First-principles data

When a neutral vacancy on the Si sublattice in N2 O1 Si2 [Cmc21] (30 atoms/cell) is calculated with PBE+D3, the net spin moment of the cell is 4 μB and the largest spin moment on one atom is 0.573 μB.
We ran DFT (PBE) on a Sb atom occupying a Si lattice site (site 2 of 2) in ordered Ge0.5Si2.5N4 [I-4] (1-in-10 replacement) and found that its net spin moment of the cell is 0.935 μB and its largest spin moment on one atom is 0.152 μB.
When an Ag atom occupying a Cd lattice site in ordered Cd0.5Zn0.5S [P3m1] (1-in-9 replacement) is calculated with r2SCAN+D3(BJ) (remark: doubtful: the moment doesn't fit the electron count, so bands are partly filled on this k-mesh), the net spin moment of the cell is 0.701 μB and the largest spin moment on one atom is 0.124 μB.
When Bi substituting for S (site 1 of 5) in Cd3Hg2S5 [R3m] (5% Bi) is calculated with DFT (PBE) (remark: doubtful: the moment doesn't fit the electron count, so bands are partly filled on this k-mesh), the net spin moment of the cell is 0.696 μB and the largest spin moment on one atom is 0.326 μB.